Calculated properties

According to mBEEF, TiCoNi2 in P4/mmm, No. 123 (+2% biaxial strain in the (001) plane) has an atomic volume of 12 Å^3/atom.